[revPBE+D3(BJ)] BiSbTe3 (P2/m, #10) (remark: doubtful: it includes the strain energy of another functional's geometry): Bi2Te3–Sb2Te3 mixing energy (R-3m endmembers as reference) = 2.553 meV/atom
[r2SCAN0] Bi3SbTe6 (Pm, #6) (remark: doubtful: it includes the strain energy of another functional's geometry): Bi2Te3–Sb2Te3 mixing energy (R-3m endmembers as reference) = 1.680 meV/atom